First-principles data

Formula, Space group, System, Functional, Calculated band gap [eV], measured
CdHgZn2S4, P-42m, -, vdW-DF-cx, 1.05, -
cesium gold magnesium telluride (CsAuMgTe2), #67, "+3% biaxial strain in the (010) plane, other dimensions held", HSE06, 2.89, -
NaO4Cl, #121, -, DD-PBE0, 10.64, -
Sn3SiGe4, #25, -, LDA, 0.00, -
InGaPSb, #25, -1.5% uniaxial strain along [100], SCAN, 0.00, -
L12 YPd3, -, -, TM, 0.00, "band gap = 0 eV (a metal, no gap)"
La6SbAs3Se2, #5, on the lattice of Y6SbAs3Se2, HSE06, 0.00, -
rubidium sodium cadmium sulfide (RbNaCdS2), #119, -, evGW0@r2SCAN, 3.16, -